PBEsol on HSE06 geometries gives Sn-site Cd in rutile O2Sn (charge +1, spin 3/2, about C1 symmetry, nucleus: Sn with 6 O at 2.05 to 2.07 Å, 3.77 Å from the atom with the most spin, mean of 2 alike) (remark: another electronic state than HSE06's; the isotropic part lacks core polarization) an a_iso(¹¹⁹Sn) of 28.6 MHz and an axial component b of the tin-119 hyperfine tensor (A∥ = A_iso + 2b) of -1.21 MHz.